- O vacancy near the interface of amorphous HfO2 on monolayer WS2, at a depth of 6.1 Å in amorphous HfO2 from interface 2, 3-fold coordinated by Hf: r2SCAN+rVV10 (remark: one site in one model; one charge is only metastable; the same calculation in HSE06 missed its lab check) transition level above valence band of monolayer WS2 (+1/0) 2.38 eV